First-principles data

With hybrid DFT (HSE06), we obtain for chromium at the aluminum position (Cr_Al) in Al7BN8 (Cm) (ordered alloy, Wyckoff position 4b, coordinated by 4 N at an average distance of 1.90 Å) a d_NN(Cr–N) at q = +3 of 1.66 angstrom, a magnitude of the Cr displacement from its lattice site for defect charge +3 of 0.12 angstrom, a d_NN(Cr–N) at q = +2 of 1.72 angstrom, a magnitude of the Cr displacement from its lattice site for defect charge +2 of 0.12 angstrom, a d_NN(Cr–N) at q = +1 of 1.75 angstrom and a magnitude of the Cr displacement from its lattice site for defect charge +1 of 0.12 angstrom.